When atomic Cl on the Al/Ni-terminated NiAl(110) surface (1.4 Cl atoms/nm², most stable site) is calculated with r2SCAN+rVV10 on rescaled rev-vdW-DF2 geometries (remark: the same calculation in rev-vdW-DF2 missed its lab check on pure metals), the adsorption energy (Cl taken from gaseous HCl minus ½ H2, negative if exothermic) is -1.14 eV.
We ran r2SCAN with a full core hole on an O atom (neighbours Zn at 1.92 Å (which has 4 O), Zn at 1.99 Å (4 O), Zn at 2.13 Å (5 O), In at 2.18 Å (6 O)) in non-crystalline In–Ga–Zn oxide with [In]:[Ga]:[Zn] = 5:1:6 (quenched structure 2, no defects, broadening of 1 eV, energy axis shifted so the ZnO peak matches experiment) (remark: such values missed their lab check; a learned potential made the glass) and found that its O K-edge absorption onset at a cross section of 0.25 Mb is 531.82 eV, its intensity-weighted mean energy of the O K-edge absorption (528–548 eV) is 538.58 eV, its photon energy of the 1st of 3 absorption maxima at the oxygen K edge is 534.0 eV, its energy of the 2nd of 3 peaks in the O K-edge XANES is 537.4 eV and its O K-edge photoabsorption peak location (no. 3 of 3) is 540.3 eV.
We ran CCSD(T)//ωB97X-D3(BJ) on gaseous RhF3 (name: rhodium trifluoride) (remark: not checked against measurements; a ground state's spin is unsure) and found that its adiabatic ionisation energy is 11.55 eV, its adiabatic electron affinity is 3.59 eV and its anion vertical electron detachment energy (VEDE) is 4.04 eV.
We ran PBE0-D3(BJ)/SMD//B3LYP-D4 with no outer waters on the aqueous conversion of [Ru(C6H15NO3)(H2O)3]³⁺ (octahedral, doublet, ligand bound by 2 alcohol OH and 1 amine N, protonated at alcohol O and coordinated alcohol O ×2) to [Ru(C6H16NO3)(OH)(H2O)4]³⁺ (octahedral, doublet, ligand bound by 1 alcohol OH, protonated at alcohol O ×2, amine N and coordinated alcohol O) (balanced by liquid water; ligand, in any protonation state: triethanolamine) (remark: not checked against measurements) and found that its ΔG°(25 °C) is 36.7 kJ mol⁻¹.
We ran r2SCAN+rVV10 on a Cl atom (in Cl3Hf; bonded to Hf; Cl-Hf 2.30 Å) of the adsorbed product of the step HfCl4 → HfCl3* + Cl* on bare Ge(100) slab with p(2×2) dimer buckling (surface concentration Γ = 0.78 nm⁻²) (remark: the product may have lower forms) and found that its height above the topmost non-hydrogen atom of the adsorbate-free surface is 1.5 Å.
We ran ωB97M-V//r2SCAN+rVV10 on the reaction Al(CH3)3* → Al vacancy + Al(CH3)3(g) at a top Al atom (originally bonded to 5 F) on a-AlF3 (lateral cell area of 1.39 nm²) (remark: not checked against measurements; a state may be metastable; one site of one small amorphous model) and found that its energy required for desorption of the etch product is 2.22 eV.
When Rh2As (No. 225) is calculated with r2SCAN + Boltzmann transport with electron-phonon scattering (remark: this method missed its lab check on Hall coefficients for a constant mean free path), the low-field ordinary Hall constant at 295 K (positive if hole-like) is 2.76 ×10⁻¹⁰ m³/C and the phonon-limited μH(295 K) is 62 cm² V⁻¹ s⁻¹.
When the surface step [AlH2(acac)]_ads → [AlH2]_ads + [acac]_ads on the Al/Sc-terminated (111) facet of Al3Sc (acac: acetylacetonate) is calculated with RPBE//rev-vdW-DF2 (remark: the reactant is unbound in this method, so this means little), the activation energy from the adsorbed reactant is 0.29 eV.
When O_i migration in W (path: the lowest for long-range travel) is calculated with r2SCAN (remark: the same calculation in PBEsol missed its lab check), the ΔVm (> 0 if the migration barrier rises under compression) is -0.5 Å³, the minimum ∂Em/∂ε_biax over orientations, (110) plane, tensile strain positive is -147 meV/%, the highest slope of migration energy vs. tensile biaxial strain in the (110) plane among hop orientations is 60 meV/%, the lower limit over orientations of the slope of hopping barrier versus tensile strain, uniaxial loading along [100] is -126 meV/% and the highest change in migration barrier per unit tensile strain over all orientations, uniaxial stress along [100] is 70 meV/%.
We ran ωB97M-V//ωB97X-D3(BJ) on the reaction Fe(PF3)3(g) + e⁻ → Fe(PF3)2(g) + PF3⁻(g) (remark: not checked against measurements) and found that its thermodynamic threshold energy at 0 K is 1.85 eV.
When wurtzite-structure AlN with 33.3% of its cation sites occupied by In ((0001)-oriented film at +1% biaxial strain, single Al32In16N48 special quasirandom structure) is calculated with PBEsol (remark: not checked against measurements), the static dielectric constant perpendicular to c at fixed strain is 9.92 and the static dielectric constant parallel to c at constant strain, ε∥^S is 11.40.
We ran scalar-relativistic LDA on the Cu–Rb pair (neutral atoms, isolated) (lowest electronic state found, head-on collision, vs. center-of-mass energy) (remark: not checked against measurements) and found that its distance of closest approach at 1 eV is 1.844 Å, its distance of closest approach at 3 eV is 1.717 Å, its distance of closest approach at 10 eV is 1.507 Å, its distance of closest approach at 30 eV is 1.280 Å, its distance of closest approach at 100 eV is 1.020 Å and its distance of closest approach at 300 eV is 0.803 Å.